At the r²SCAN + SOC level, hole carriers in HoOF [R-3m] shows a 900 K Seebeck coefficient when doped to 1e+18 carriers per cubic centimeter of 816 μV K⁻¹, a 900 K Seebeck coefficient when doped to 1e+19 carriers per cubic centimeter of 618 μV K⁻¹, a 900 K Seebeck coefficient when doped to 1e+20 carriers per cubic centimeter of 419 μV K⁻¹ and a 900 K Seebeck coefficient when doped to 1e+21 carriers per cubic centimeter of 221 μV K⁻¹.
At the r²SCAN+U level, YFeTeO6 [P-31c] (at 300 K) shows a percentage ratio of third-order to harmonic forces under classical thermal sampling of 14, a four-phonon percentage of the total scattering rate of heat-carrying phonons of 3 and a percentage contribution of tunneling to thermal conductivity of 4.